Computed values

Within DFT-HSE06, interstitial Hf in monoclinic HfO2 (P21/c) (net spin 1 μB at charge +1 and 0 μB at charge 0, in a metastable form at charge +1) (remark: such energies were too low in their lab check) is found to have a vertical emission energy for radiative electron capture at charge state +1 of 0.36 eV and a Franck-Condon photoionization energy for electron release from charge 0 of 1.84 eV.

The etch step (*O)2Si(OH)2 + HF(g) + H2O(g) → (*O)2SiF(OH) + H2O(g) + H2O(g) (HF replacing OH, with H2O as the proton's relay) on OH-terminated a-SiO2, 4.1 OH/nm² (1.45 nm² cell, Si site starting with 1.60, 1.63, 1.64 and 1.64 Å bonds to O) was studied in rev-vdW-DF2//r2SCAN+rVV10 (remark: r2SCAN+rVV10 missed its lab check on barriers; one patch of a glass that a learned potential made; one site of one small amorphous model; the surface is metastable, as it has a lower form), where its activation energy Ea, referenced to the adsorbed state equals 0.68 eV, its ETS relative to the separated reactants equals -0.69 eV, its barrier for the reverse step, starting from the adsorbed products equals 0.23 eV and its overall barrier including desorption (largest rise from any state to a later one) equals 1.23 eV.

Within DFT-HSE06, interstitial O in non-crystalline In-Ga oxide of metal ratio In:Ga = 3:1 (peroxide-type site, coordination in charge state 0: O_a (Ga 1.96 Å, In 2.20 Å), O_b (Ga 1.88 Å, In 2.56 Å), Fermi level: CBM, reference: ½O2) (remark: a learned potential made the glass; not checked against measurements, and a related check on crystals missed; a single hole may be bound too weakly; one site in one model) is found to have a defect formation energy, q = -1 of 0.63 eV.

The reaction Ru(EtCp)2 → C14H17Ru* + H* (by C-H scission, and then H2O leaves to the gas, taking the surface's OH with it; Ru(EtCp)2 = bis(ethylcyclopentadienyl)ruthenium) on wurtzite CoO(0001) with 5.7 bridging OH per nm² (a model of native cobalt oxide) (1.40 nm² surface unit cell, gas-phase pressure of 10 Pa) was studied in transition-state theory on r2SCAN+rVV10 (remark: this method missed its lab check on sticking probabilities; an approximate top, which may be no true saddle; other bonds change too), where its Arrhenius activation energy for reaction from the adsorbed state (250 °C) equals 0.81 eV, its log10 of the attempt frequency for reaction from the adsorbed state in s⁻¹ at 250 °C equals 12.9, its log10 of the rate constant from the adsorbed state in s⁻¹ at 250 °C equals 5.1, its base-10 logarithm of the reverse rate coefficient in s⁻¹ at 250 °C equals 9.0 and its log10 of the reactive sticking coefficient at 250 °C equals -7.2.

the gas-phase reaction PEt2 → PEt + Et was studied in r2SCAN-D4//PBE0-D3(BJ), where its DH_298 (bond dissociation enthalpy) equals 256.5 kJ/mol.

Vacancy-mediated Al diffusion in IrO2 (P42/mnm) (occupying the Ir lattice site, associated with a missing Ir atom) was studied in optB86b-vdW on r2SCAN geometries (remark: not checked against measurements; activation energies built on it missed their lab check), where its migration barrier Em (∥ [001]) equals 4.49 eV and its upper bound on the migration barrier for three-dimensional diffusion equals 4.60 eV.

PtOCl⁻ formation by electron attachment to gas-phase PtOCl2 with loss of a neutral chlorine atom was studied in PBE0-D3(BJ)//ωB97X-D3(BJ) (remark: not checked against measurements; a ground state's spin is unsure), where its thermochemical reaction threshold ΔE(0 K) equals -1.26 eV.

Within DD-PBE0 on HSE06 geometries, the N_O–Zn_Ga complex in InGaZnO4 (P2/m) (Ga and Zn ordered in rows, charge +1, spin 1/2, on the O site with 2 Ga and 2 Zn at a mean 1.99 Å, about Cs symmetry, nucleus: Zn with 4 O at 1.98 to 2.20 Å and 1 N at 2.20 Å, 2.2 Å from the atom with the most spin, mean of 2 alike) (remark: this charge is never the stable one) is found to have a quadrupole coupling constant of ⁶⁷Zn of 20.5 MHz and a Voronoi spin population of the atom of 0.030 electrons.

Within DFT-r2SCAN, Fe_Si at the perfect screw dislocation in Si (Fd-3m) (Burgers vector 1/2⟨110⟩, line along ⟨110⟩, core structure: glide set, reconstructed with a double period, one defect per 15.4 Å of line) is found to have a nearest-neighbor distance of Fe at the dislocation core, charge state 0 of 2.35 Å, a Löwdin Q(Fe), core site, charge state 0 of 0.66 e, a Hirshfeld-projected atomic moment of iron at the dislocation core for defect charge 0 of 2.28 Bohr magnetons, a distance from the dislocation core center to the most stable site, q = 0 of 2.7 Å and an excess Voronoi volume of its most stable site in the clean dislocation core, for charge state 0 of 4.8 %.

Within r2SCAN+SOC, Sc3MgRu2 (P4/mmm) (crystal structure from r2SCAN) is found to have an a-axis ρ₀λ figure of merit in the constant-mean-free-path approximation of 12.9 ×10⁻¹⁶ Ω m², a ρ₀λ product along c (constant mean free path approximation) of 11.5 ×10⁻¹⁶ Ω m² and a ρλ (constant λ, from direction-averaged σ) of 12.4 ×10⁻¹⁶ Ω m².

Shear displacement of 1/2[110] across the (001) slip plane in InAs (F-43m) (slip between atomic layers separated by 1.53 Å) was studied in DFT-r2SCAN (remark: not checked against measurements), where its unstable SFE with out-of-plane relaxation only equals 1618 mJ/m², its normalized displacement at the GSFE curve maximum, with atoms relaxed only normal to the fault plane equals 0.5 and its τ_max (relaxed only along the normal) equals 13.43 GPa.

the gas-phase reaction MoH2Cp2 + HOSiH2OSiH2OH → MoH(OSiH2OSiH2OH)Cp2 + H2 (second reactant: a molecular model of a pair of neighbouring silanols; surface modeled: silica) was studied in ωB97X-D3(BJ), where its r(Mo–H) of the reacting bond in the first reactant equals 1.67 Å, its Mayer bond index for the Mo-H bond that reacts in the first reactant equals 0.84, its Hirshfeld charge of Mo in the first reactant equals 0.35 e, its H-O distance (shorter reacting bond in the second reactant) equals 0.96 Å, its H-O Mayer bond order (shorter reacting bond in the second reactant) equals 0.94 and its H-O distance (longer reacting bond in the second reactant) equals 0.97 Å.

Within RPBE//r2SCAN+rVV10, the reaction SiMe3(NHSiMe3) → C6H18NSi2* + H* (by C-H scission; SiMe3(NHSiMe3) = hexamethyldisilazane) on pristine Mo(110) (supercell area of 1.12 nm²) (remark: r2SCAN+rVV10 missed its lab check on barriers) is found to have an activation energy Ea referenced to the adsorbed state of 0.64 eV and an apparent activation energy relative to the separated reactants of 1.58 eV.

An Ag_Pb center in orthorhombic PbZrO3 (4h Wyckoff site, 8 O neighbours, mean distance 2.73 Å) was studied in G0W0@r2SCAN + r2SCAN relaxation energies (remark: less sure for a partly filled d or f shell; a charge may not be stable; the host's gap is unsure; not converged with the cell's size; not checked against measurements), where its transition level (-1/-3) above Ev equals 3.80 eV.

a neutral He atom interacting with a neutral Hg atom in vacuum (lowest of the calculated electronic states) was studied in scalar-relativistic r2SCAN, where its energy gap between the two lowest electronic configurations found at 0.1 Å equals 0.28 eV, its energy gap between the two lowest electronic configurations found at 0.125 Å equals 0.35 eV, its energy gap between the two lowest electronic configurations found at 0.15 Å equals 0.43 eV, its energy gap between the two lowest electronic configurations found at 0.2 Å equals 0.51 eV, its energy gap between the two lowest electronic configurations found at 0.25 Å equals 0.58 eV and its energy gap between the two lowest electronic configurations found at 0.3 Å equals 0.42 eV.

The reaction In-O + H2O → In-OH + H-O of one molecule with one In-O bond in a-In2O3 (at one 2.23 Å bond picked as typical, with the attacked In bonded to 6 O, and the leaving O to 4 In at angles of 101°, 103° and 114° to the bond, with the molecule beside it, before it reacts) was studied in r2SCAN+rVV10 (remark: a learned potential made the glass; other bonds change too), where its attacked-In Bader charge equals 1.91 e, its q_Bader(leaving O) equals -1.29 e, its net Bader charge on the reacting molecule's O equals -1.32 e and its net Bader charge on the transferring H equals 0.62 e.

Within r2SCAN+rVV10, wurtzite-structure AlN containing 12.5 at.% beryllium and 12.5 at.% hafnium relative to total cations (unstressed, disorder represented by a single Al36Be6Hf6N48 quasirandom cell) is found to have an ECN(Al) of 4.0, a mean bond length of aluminum atoms of 1.892 Å, an ECN(Hf) of 4.0, a mean bond length of hafnium atoms of 2.035 Å, an ECN(Be) of 3.8 and a mean bond length of beryllium atoms of 1.825 Å.

the gas-phase dissociative ionization e⁻ + MoOCl(NEtMe) → MoO(NEtMe) + Cl⁺ + 2 e⁻ was studied in PBE0-D3(BJ)//ωB97X-D3(BJ) (remark: not checked against measurements; a ground state's spin is unsure), where its thermochemical reaction threshold ΔE(0 K) equals 17.38 eV.

Within ωB97M-V/SMD//B3LYP-D4, the aqueous cleavage of the Si-Ge bond of SiH2F-GeH3 (a cluster model of SiGe) by HF2⁻ (3 further explicit waters, etchant at 1 mol/L, associative path) (remark: this method missed its lab check; in ωB97M-V/SMD it lies below a neighboring minimum, so is no barrier from that side) is found to have a ΔG(TS4) vs. separated reactants (2 H transfers, 25 °C) of 18.2 kJ/mol.

Within DFT-PBEsol, rutile TiO2 with 1 Al for Ti and 1 interstitial H in 8 formula units (lowest arrangement found, (101) film clamped to the lattice of SnO2, space group P1, the ideal rutile cell's axes, single domain at 0 K and fixed strain) (remark: the same calculation in r2SCAN+rVV10 missed its lab check; for one orientation of the dopants; the cell is polar, so this may be a frozen ferroelectric's response; undoped rutile TiO2 comes out much too soft) is found to have a mean zero-frequency dielectric permittivity ε(0) of 89.9, a static dielectric constant εs normal to the film plane of 65.8, an εs along a of 67.6, a b-axis static k value of 84.9 and a static dielectric constant along c of 117.

Within DFT-r2SCAN, Se on Ge's site in GeSi3 (P-4m2) (an ordered alloy) is found to have a number of unpaired electrons in the +2 charge state of 0.0, a number of unpaired electrons in the +1 charge state of 1, a number of unpaired electrons in the 0 charge state of 0.0 and a m_loc(Se), q = +1, PAW-sphere projection of 0.02 Bohr magnetons.

Within HSE06 ΔSCF on r2SCAN+rVV10 geometries, a C atom (bonded to 2 H, and to O and Al of the surface) of intact adsorbed CH2 on am-Al2O3 with a surface OH concentration of 7.2 per nm² (adsorbed at a surface density of 0.90 × 10¹⁴ per cm²) (remark: one small patch, and a learned potential made the glass; the surface is metastable, as it has a lower form; at best metastable, as a reacted form is lower; a bond of the surface opens) is found to have a C 1s BE (vs. E_vac of the adsorbate-free surface, one-point calibration to experiment) of 290.46 eV.

decomposition of adsorbed CCHCO to adsorbed CHC and adsorbed CO on the Ni(111) surface was studied in rev-vdW-DF2 (remark: not checked against measurements), where its reaction energy relative to isolated adsorbed species, without coadsorbate interactions equals -0.96 eV.

a neutral Sr atom interacting with a neutral Ag atom in vacuum (lowest-lying state found, unrestricted orbitals) was studied in scalar-relativistic r2SCAN (remark: spin-contaminated, so the true ground state's may differ), where its net number of unpaired electrons at 0.4 Å equals 1.